First-principles data

| crystal | symmetry | expt. | functional | bulk elastic modulus [GPa] |
|---|---|---|---|---|
| Li₃LaPBi | P3m1 | - | DFT (PBE) | 45 |
| Mg₃Sn | P6₃/mmc | - | DFT (PBEsol) | 44 |
| SnSi2 | P-3m1 | - | PET-OMAD-S (machine-learned potential) | 65 |
| Au₂In | I4/mmm | - | DFT (PBEsol) | 115 |
| K₂FeCoSe₄ | C2 | - | MACE-MPA-0 (machine-learned potential) | 19 |
| Mn3Co5 | Im-3m | - | MEAM (force field) | 183 |
| cubic perovskite PbSnO₃ | - | - | DFT (PBEsol) | 163 |
| 2H-Si | - | Si (Fd-3m): bulk modulus = 98 GPa (isothermal) | GFN1-xTB (tight binding) | 83 |